r²SCAN+rVV10 gives iodine pentachloride (ICl₅) (Pm, no. 6) a number of 5p electrons per iodine atom in filled states of 4.0, a number of 3p electrons per chlorine atom in filled states of 5.2 and an occupied Cl 3p band centre relative to E_F of -2.46 eV.

DFT (r2SCAN) gives Pb₄Sn₂Ta₂O₁₃ (Imm2, no. 44) a number of 5p electrons per tin atom in filled states of 0.9, an occupied Sn 5p band centre relative to the VBM of -3.94 eV, a number of 5d electrons per tantalum atom in filled states of 2.3, an occupied Ta 5d band centre relative to the VBM of -3.83 eV, a number of 2p electrons per oxygen atom in filled states of 5.0 and an occupied O 2p band centre relative to the VBM of -2.38 eV.

DFT (r2SCAN) predicts that LaMg₂Au₂Sn₂ (R-3m, no. 166) has a number of 5d electrons per lanthanum atom in filled states of 2.3, an occupied La 5d band centre relative to E_F of -2.22 eV, a number of 4f electrons per lanthanum atom in filled states of 0.2, an occupied La 4f band centre relative to E_F of -1.36 eV, a number of 5d electrons per gold atom in filled states of 9.7 and an occupied Au 5d band centre relative to E_F of -5.15 eV.

r²SCAN+rVV10 gives Tl₃In₂I₅ (C2/m, no. 12) a number of 5p electrons per iodine atom in filled states of 5.2 and an occupied I 5p band centre relative to the VBM of -2.38 eV.

r²SCAN+U+rVV10 predicts that Cs₂PbMnBr₆ (P-3m1, no. 164) has a number of 5p electrons per cesium atom in filled states of 6.0, an occupied Cs 5p band centre relative to the VBM of -7.22 eV, a number of 6s electrons per lead atom in filled states of 2.0, an occupied Pb 6s band centre relative to the VBM of -6.29 eV, a number of 6p electrons per lead atom in filled states of 1.5 and a number of 3d electrons per manganese atom in filled states of 5.2.

r²SCAN+rVV10 gives Cu(NH₃)₂Br (C2/c, no. 15) a number of 3d electrons per copper atom in filled states of 9.7, an occupied Cu 3d band centre relative to the VBM of -1.68 eV, a number of 2p electrons per nitrogen atom in filled states of 4.4, an occupied N 2p band centre relative to the VBM of -7.56 eV, a number of 1s electrons per hydrogen atom in filled states of 0.5 and an occupied H 1s band centre relative to the VBM of -8.65 eV.

r²SCAN+rVV10 predicts that C₂₈H₃₈Br₂Cu₂N₂P₂PtS₂ (P-1, no. 2) has a number of 3p electrons per sulfur atom in filled states of 3.8, an occupied S 3p band centre relative to the VBM of -3.24 eV, a number of 4p electrons per bromine atom in filled states of 5.6 and an occupied Br 4p band centre relative to the VBM of -2.80 eV.

DFT (r2SCAN) predicts that Nb₄WGe₃ (I4/mcm, no. 140) has a number of 4p electrons per germanium atom in filled states of 2.9 and an occupied Ge 4p band centre relative to E_F of -3.98 eV.